Computed values

The Sr_La-Al_La complex in A-type lanthanum oxide (charge 0, spin 1/2, about C1 symmetry, nucleus: La with 7 O at 2.36 to 2.78 Å, 2.71 Å from the atom with the most spin) was studied in DD-PBE0 on HSE06 geometries (remark: a lower, rearranged state exists; the isotropic part lacks core polarization), where its A_iso(¹³⁹La) equals -12.6 MHz and its anisotropic ¹³⁹La hyperfine coupling constant b (A∥ = a + 2b) equals -1.50 MHz.